Calculated properties

At the LDA (VWN) level, KNa2TlBr2Cl2 (P2/m) (remark: doubtful: it includes the strain energy of another functional's geometry) shows an enthalpy of mixing ΔH_mix from the P2/m end members KNa2TlCl4 and KNa2TlBr4 of 12.53 meV per atom.